Task: estimate the r²SCAN+SOC result for TaNbCu2Si4 (space group #99).
Answer: E_f -0.41 eV atom⁻¹

Q: What does r²SCAN give for BaSr2Sc3Sn3H3 (space group #155)?
A: The density of states N(E) averaged over approximately E_F ± 0.4 eV is 0.370 states/eV per atom.

Task: estimate the LDA result for CaIr2SiGe (space group #107) (+2% biaxial strain in the (100) plane).
Answer: cell volume per atom 17.2 Å³ per atom

Q: What does HSE06 give for Cs4RbCuO2Te (space group #123)?
A: The unit-cell parameter a is 5.986 Å, the lattice parameter c is 9.306 Å, the ρ is 4.184 g/cm³, the avg. NN distance r_NN is 2.690 Å, the shortest Cu–neighbor distance in the first coordination shell is 1.799 Å and the maximum first-shell Cu–neighbour separation r_max is 1.799 Å.

Task: estimate the HSE06 result for InGaAl2N4 (space group #38).
Answer: calculated E_gap 2.90 eV

Q: What does LDA give for NbWSi (space group #69) (remark: doubtful: it includes the strain energy of another functional's geometry)?
A: The E_f is -0.39 eV atom⁻¹.

Q: What does LDA give for CaMgS2 (space group #123)?
A: The bulk modulus B_0 is 74 GPa.

Task: estimate the HSE06+D3 result for InGaSe2 (space group #156) (at 0.5 GPa).
Answer: cell volume per atom 26.8 Å³ per atom

Q: What does PBEsol give for AgCuGa2Te3S (space group Cm)?
A: The cell volume per atom is 25.8 Å³ per atom.

Task: estimate the WC result for TaNbMn (space group Imma) (on the lattice of TaVMn).
Answer: density of states N(E) averaged over approximately E_F ± 0.2 eV 1.101 states/eV per atom

Q: What does PBEsol give for Ni2AuAl (space group #123)?
A: The c33 is 267.3 GPa, the c44 is 127.4 GPa, the VRH Poisson's ratio is 0.299, the longitudinal wave speed c_L in a polycrystal is 5.278 km/s, the polycrystalline shear wave velocity is 2.826 km/s and the Θ_D (elastic) is 403.6 K.

Task: estimate the PBEsol result for Ti3MoCN3 (space group #160).
Answer: cell volume per atom 9.5 Å³ per atom

Q: What does r²SCAN give for AuAg3In2 (space group #38)?
A: The λ is 0.421 and the mean free path l_e of conduction electrons at 300 K is 12.78 nm.

Task: estimate the PBEsol result for TiGaAl2 (space group #139) (remark: without LO-TO splitting).
Answer: top zone-centre optical mode 352 cm⁻¹

Task: estimate the r²SCAN+rVV10 result for Zr2PdN (space group #166).
Answer: cell volume per atom 15.7 Å³ per atom

Q: What does PET-MAD-S 1.6 (machine-learned potential) give for Ti2HfMoC4 (space group #10)?
A: The cell volume per atom is 10.7 Å³ per atom.